Calculated properties

MS-B86bl predicts that the Ba-Zn-Cd compound BaZnCd6 [P4/mmm, #123] has a density of states within about 0.2 eV of the Fermi level of 0.468 states/eV per atom.

r²SCAN+SOC predicts that Hf3Zr3VBi2 [P-62m] has a density of states within about 0.2 eV of the Fermi level of 0.794 states/eV per atom.

WC predicts that Hf3NbN (hafnium niobium nitride) [Pm-3m, #221] has a bulk modulus of 177 GPa.

HSE06 gives Ba2Sc2O5 (barium scandium oxide) [Pbam, #55] (at 2 GPa) a volume of 15.3 Å³/atom.

SCAN gives Pt2TiS2Se4 [P3m1, #156] (at 0.5 GPa) a density of states within about 0.2 eV of the Fermi level of 0.218 states/eV per atom.

HSE06 gives InBPSb [P3m1, #156] (-3.6% uniaxial strain along [1-100], other dimensions held) a computed band gap of 0.43 eV.

MACE-MPA-0 (machine-learned potential) predicts that the Fe-Ag compound FeAg2 [Pnma, #62] has a bulk modulus of 95 GPa.

PBEsol gives the Y-Lu-Zr-Cu compound YLuZr6Cu4 [I4mm, #107] a volume of 19.5 Å³/atom.